compound	space group	theory	m$_e$* [mₑ]
InLaF$_6$	Fm$\bar{3}$m, No. 225	WC	0.83